Q: What does r²SCAN give for MgCd2O3 [Cmc21] (at 300 K)?
A: The cubic forces at classical thermal displacements percent of harmonic is 23, the four phonon percent of heat carrying phonons scattering is 10 and the tunnelling percent of conductivity is 2.